{"compound": "C8H5F", "space_group": "P21", "method": "r2SCAN+rVV10", "C 2p electron count per atom (filled states)": 2.8, "VBM-referenced center of mass of the occupied C 2p partial DOS [eV]": -4.38, "H 1s electron count per atom (filled states)": 0.7, "VBM-referenced center of mass of the occupied H 1s partial DOS [eV]": -6.14, "F 2p electron count per atom (filled states)": 5.3, "VBM-referenced center of mass of the occupied F 2p partial DOS [eV]": -5.79}
{"compound": "rhombohedral GaSr3N3", "space_group": "R3m", "method": "DFT (r2SCAN)", "Ga 4s electron count per atom (filled states)": 0.9, "VBM-referenced center of mass of the occupied Ga 4s partial DOS [eV]": -6.80, "Ga 4p electron count per atom (filled states)": 1.5, "VBM-referenced center of mass of the occupied Ga 4p partial DOS [eV]": -3.92, "N 2p electron count per atom (filled states)": 4.6, "VBM-referenced center of mass of the occupied N 2p partial DOS [eV]": -0.93}
{"compound": "Cu2RhGe", "space_group": "Fmmm", "method": "DFT (r2SCAN)", "Ge 4p electron count per atom (filled states)": 3.0, "centre of gravity of the occupied Ge 4p states with respect to the Fermi energy [eV]": -4.83}
{"compound": "tetragonal NiLaSb2", "space_group": "I4/mmm", "method": "DFT (r2SCAN)", "La 5d electron count per atom (filled states)": 2.2, "centre of gravity of the occupied La 5d states with respect to the Fermi energy [eV]": -2.68, "La 4f electron count per atom (filled states)": 0.2, "centre of gravity of the occupied La 4f states with respect to the Fermi energy [eV]": -1.62, "Ni 3d electron count per atom (filled states)": 9.0, "centre of gravity of the occupied Ni 3d states with respect to the Fermi energy [eV]": -1.70}
{"compound": "C16H12Br2N4O2", "space_group": "P-1", "method": "r2SCAN+rVV10", "N 2p electron count per atom (filled states)": 3.4, "VBM-referenced center of mass of the occupied N 2p partial DOS [eV]": -4.94, "Br 4p electron count per atom (filled states)": 5.0, "VBM-referenced center of mass of the occupied Br 4p partial DOS [eV]": -2.78}
{"compound": "orthorhombic PuNiCsS3", "space_group": "Cmcm", "method": "r2SCAN+rVV10", "Cs 5p electron count per atom (filled states)": 6.0, "VBM-referenced center of mass of the occupied Cs 5p partial DOS [eV]": -8.71, "Ni 3d electron count per atom (filled states)": 8.6, "VBM-referenced center of mass of the occupied Ni 3d partial DOS [eV]": -2.08, "Pu 6d electron count per atom (filled states)": 2.5, "Pu 5f electron count per atom (filled states)": 5.2}
{"compound": "Ca3Mg2Al7", "space_group": "R-3m", "method": "DFT (r2SCAN)", "Al 3p electron count per atom (filled states)": 2.7, "centre of gravity of the occupied Al 3p states with respect to the Fermi energy [eV]": -2.89}
{"compound": "triclinic NaCmI4", "space_group": "P-1", "method": "r2SCAN+rVV10", "occupation number n_6d per Cm atom": 1.9, "occupation number n_5f per Cm atom": 7.1, "center of gravity of occupied Cm 5f states relative to the valence band edge Ev [eV]": -2.83, "I 5p electron count per atom (filled states)": 5.4, "VBM-referenced center of mass of the occupied I 5p partial DOS [eV]": -1.47}